DFT results

zinc blende InP, pair made of a missing P atom and Mg incorporated on the In sublattice (v_P–Mg_In), charge 0, atom: Mg with 3 P at 2.45 to 2.46 Å, part of the defect by r2SCAN (remark: the vacancy's electrons may be shared out unevenly) => Bader charge of Mg (ground state) 1.51 e
periclase (MgO), Sc incorporated on the Mg sublattice (Sc_Mg), charge +1, atom: Mg with 6 O at 2.07 to 2.14 Å, 3.0 Å from the defect by r2SCAN => Bader charge of Mg (ground state) 1.67 e, change in the Bader charge of Mg (from the perfect crystal) 0.00 e